First-principles data

- Ho₂O₇Si₂ (space group P1̄): r2SCAN shifted to the HSE06 gap refractive index at 589 nm (at 35° from c) 1.78, refractive index at 589 nm (at 18° from b) 1.78, refractive index at 589 nm (at 38° from a) 1.80
- Se₃SiY₄ (space group Cmmm): DFT (r2SCAN) volume 24.4 Å³ per atom
- La₂ScSe₆Tl₃ (space group C2/m): r2SCAN+rVV10 mean Bader basin volume (Tl) 31.3 Å³, mean Bader basin volume (La) 22.0 Å³, mean Bader basin volume (Sc) 11.3 Å³, mean Bader basin volume (Se) 34.4 Å³
- CaK₂NpTe₄ (space group P2/m): r2SCAN+rVV10 shifted to the HSE06 gap calculated onset above band gap 0.31 eV, onset of direct absorption at 10 per μm 1.78 eV, direct absorption at 589 nm 13 per μm, efficiency of an ideal solar cell 0.5 μm thick by direct absorption 24.4 %